DFT results

Calculations on orthorhombic FeAsP (space group Pmn21, #31) with DFT (r2SCAN) yield a mean electron effective mass of 1.30 m_e. With DFT (r2SCAN), we obtain for monoclinic Pr2MgPtO6 (space group P21/c, #14) a mean electron effective mass of 2.00 m_e. With DFT (r2SCAN), we obtain for triclinic Pm6CrSi2S14 (space group P1, #1) a mean electron effective mass of 1.10 m_e. Calculations on Cu2Al2Te3S (space group C2) with r²SCAN+rVV10 yield a mean electron effective mass of 0.26 m_e. Calculations on trigonal NaTlNiF6 (space group P-31c, #163) with r²SCAN+U yield a mean electron effective mass of 0.79 m_e. Calculations on monoclinic SrPbI4 (space group P2/m, #10) with r²SCAN+rVV10 yield a mean electron effective mass of 0.59 m_e. With r²SCAN+rVV10, we obtain for LiAl2(OH)6Cl (space group P63/mcm) a mean electron effective mass of 0.56 m_e. With r²SCAN+rVV10, we obtain for triclinic C6H6BiCl4N3 (space group P-1, #2) a mean electron effective mass of 8.10 m_e. Calculations on RbTlY2S4 (space group P-6m2) with r²SCAN+rVV10 yield a mean electron effective mass of 0.88 m_e. Calculations on monoclinic Mg2Te2O7 (space group Cm, #8) with DFT (r2SCAN) yield a mean electron effective mass of 1.30 m_e. With DFT (r2SCAN), we obtain for InHfRuO6 (space group P42nm) a mean electron effective mass of 1.60 m_e. With r²SCAN+rVV10, we obtain for Cs2Ag2GeS4 (space group Fddd) a mean electron effective mass of 0.38 m_e. With DFT (r2SCAN), we obtain for monoclinic Ca2O(SO4) (space group C2/m, #12) a mean electron effective mass of 0.69 m_e. Calculations on rhombohedral SrIn2SnO6 (space group R-3, #148) with DFT (r2SCAN) yield a mean electron effective mass of 0.35 m_e. With DFT (r2SCAN), we obtain for monoclinic BaLaTcN4 (space group P21/m, #11) a mean electron effective mass of 1.40 m_e. With r²SCAN+rVV10, we obtain for orthorhombic AuClF2 (space group Pnna, #52) a mean electron effective mass of 2.60 m_e. With r²SCAN+U, we obtain for orthorhombic La2NiO4 (space group Cmce, #64) a mean electron effective mass of 0.96 m_e. With DFT (r2SCAN), we obtain for orthorhombic KTaP2O6(P2O7) (space group P212121, #19) a mean electron effective mass of 9.20 m_e. Calculations on orthorhombic Cu2SiS3 (space group Fdd2, #43) with DFT (r2SCAN) yield a mean electron effective mass of 0.33 m_e. Calculations on trigonal TaVI6 (space group P-31m, #162) with r²SCAN+U+rVV10 yield a mean electron effective mass of 3.00 m_e. Calculations on hexagonal Ba3ZrRu2O9 (space group P63/mmc, #194) with hybrid DFT (HSE06) yield a mean electron effective mass of 1.30 m_e. Calculations on monoclinic C10H17NO5S (space group C2, #5) with r²SCAN+rVV10 yield a mean electron effective mass of 3.40 m_e. Calculations on monoclinic C2H4N4O2S2 (space group P21/c, #14) with r²SCAN+rVV10 yield a mean electron effective mass of 8.40 m_e. Calculations on monoclinic ScTaS4 (space group P2/m, #10) with r²SCAN+rVV10 yield a mean electron effective mass of 0.40 m_e. With r²SCAN+rVV10, we obtain for monoclinic Rb3K4LiCl8 (space group C2/m, #12) a mean electron effective mass of 0.47 m_e. With r²SCAN+U, we obtain for VO2(M1) (space group P21/c) a mean electron effective mass of 1.20 m_e. With r²SCAN+rVV10, we obtain for cubic LiAg3TiSe4 (space group P-43m, #215) a mean electron effective mass of 1.90 m_e. With r²SCAN+rVV10, we obtain for Sr2USe4 (space group Pbam) a mean electron effective mass of 4.50 m_e. Calculations on monoclinic SrMgGe2O6 (space group C2/c, #15) with DFT (r2SCAN) yield a mean electron effective mass of 0.41 m_e. Calculations on monoclinic Na2TlPaTe4 (space group P2/m, #10) with r²SCAN+rVV10 yield a mean electron effective mass of 11.00 m_e. With DFT (r2SCAN), we obtain for tetragonal Sr2HfGeO6 (space group P4/mmm, #123) a mean electron effective mass of 0.35 m_e. Calculations on rhombohedral Mn2InCr3Se8 (space group R-3m, #166) with DFT (r2SCAN) yield a mean electron effective mass of 0.32 m_e.